With r²SCAN+rVV10, we obtain for Rh5 Te8 Y7 in Amm2, #38 a ΔE_f of -1.3 eV per atom.
With r²SCAN+U+rVV10, we obtain for TlVCl3 in P63/mmc a ΔE_f of -1.5 eV per atom.